With harmonic transition-state theory on r2SCAN+rVV10//rev-vdW-DF2, we obtain for SiH4* → SiH3* + H* on Mo(110) already carrying 8.9 × 10¹⁴ Cl adatoms/cm² (1.12 nm² cell) (remark: the same calculation in rev-vdW-DF2 missed its lab check on clean surfaces' barriers; an adsorbed state may be short-lived; it may split as it lands; the layer rearranges into a higher form than its reference, and a lower one may exist; the barrier may be far too high, as the top wasn't joined to the reactant; getting through the layer probably has a higher barrier; no saddle, as the path falls straight to the products) a log10 of the forward rate constant in s⁻¹ (200 °C) of 8.4, a log10 of the forward rate constant in s⁻¹ (300 °C) of 8.7 and a log10 of the forward rate constant in s⁻¹ (400 °C) of 8.9.
With harmonic transition-state theory on optB88-vdW//rev-vdW-DF2, we obtain for the reaction CNC(CH3)NC* + O* → CNC(CH2)NC* + OH* on Ru(0001) (remark: the same calculation in rev-vdW-DF2 missed its lab check on barriers) a log10 of the forward rate constant in s⁻¹ (200 °C, per site at unit coverages) of -3.2, a log10 of the forward rate constant in s⁻¹ (300 °C, per site at unit coverages) of -0.6, a log10 of the forward rate constant in s⁻¹ (400 °C, per site at unit coverages) of 1.2 and a log10 of the backward rate constant in s⁻¹ (300 °C, per site at unit coverages) of 8.6.